First-principles data

When Ta2NbSi6 (space group C222) is calculated with r2SCAN+rVV10 (remark: doubtful: it includes the strain energy of another functional's geometry), the ΔHf is -0.5 eV atom⁻¹.